DFT results

Calculations on BaCa4Au5 [P4/mmm] with DFT (r2SCAN) yield a formation energy of -0.79 eV/atom.
With r2SCAN+rVV10, we obtain for orthorhombic PrFe(CN)₆·4H₂O [Cmcm] a net moment of the non-4f electrons of 0.00 μB per formula unit.